First-principles data

r²SCAN predicts that the (010) surface of PbAl2O4 in Ama2 (ending in half a plane of O over Pb) has a surface energy γ of 1.2 J/m^2.

r²SCAN gives the (010) surface of Sr2MgN2 in Ibam (ending in Sr over N) a surface energy γ of 0.9 J/m^2.

r²SCAN+rVV10 predicts that the (100) facet of monoclinic BaSnS₂ in P2₁/c, monoclinic (terminated by S over Sn and S) has a surface energy γ of 0.5 J/m^2.

r²SCAN gives the (10-11) facet of rhombohedral NaBS₂ in R-3c, rhombohedral (terminated by S over BS) a surface energy γ of 0.2 J/m^2.

r²SCAN predicts that the (011) facet of orthorhombic PbTi₂O₅ in Pmmn, orthorhombic (terminated by O over Pb) has a surface energy γ of 0.8 J/m^2.

r²SCAN+rVV10 predicts that the (10-2) facet of monoclinic C₈H₈Cu₂N₈ in P2₁/c, monoclinic (terminated by N (out of CNH) over CH (out of CNH) and H) has a surface energy γ of 0.3 J/m^2.

r²SCAN gives the (101) facet of tetragonal TlCu₄S₃ in P4/mmm, tetragonal (terminated by half a layer of Tl over Cu) a surface energy γ of 0.3 J/m^2.

r²SCAN predicts that the (110) surface of YMg4Cu in Cmmm (ending in half a plane of Mg over Mg and Mg) has a surface energy γ of 0.9 J/m^2.

r²SCAN predicts that the (010) facet of orthorhombic Sc₅As₄Te in Immm, orthorhombic (terminated by Sc₅As₄Te over Sc₅As₄Te) has a surface energy γ of 0.6 J/m^2.

r²SCAN predicts that the (100) facet of cubic Na in Im-3m, cubic (terminated by Na over Na) has a surface energy γ of 0.2 J/m^2. When Na (bcc, Im-3m) is measured, the mean surface energy is 0.273 J/m² (polycrystal, ultrasonic measurement).

r²SCAN predicts that the (011) surface of Y2Rh2In in Immm (ending in half a plane of In over Rh) has a surface energy γ of 1.4 J/m^2.

r²SCAN+rVV10 predicts that the (0001) facet of trigonal Sb₂Te₃ in P-3m1, trigonal (terminated by Te over Sb) has a surface energy γ of 0.1 J/m^2.

r²SCAN+rVV10 gives the (111) facet of vacancy-ordered double perovskite Cs₂TeCl₆ in Fm-3m, cubic (terminated by CsCl₃ over Te) a surface energy γ of 0.2 J/m^2.

r²SCAN predicts that the (110) surface of Ir3Si7 in Im-3m (ending in half a plane of Si over IrSi) has a surface energy γ of 1.6 J/m^2.

r²SCAN predicts that the (10-11) facet of α-hexacelsian (BaAl₂Si₂O₈) (terminated by AlO over O) has a surface energy γ of 0.9 J/m^2.

r²SCAN gives the (131) surface of Sc5S6 in C2/m (ending in Sc5S6 over Sc5S6) a surface energy γ of 0.6 J/m^2.